First-principles data

With DFT-r2SCAN, we obtain for In₃Si₂₃ in Pm3̄n a shear modulus of elasticity of 52 GPa and an E of 130 GPa.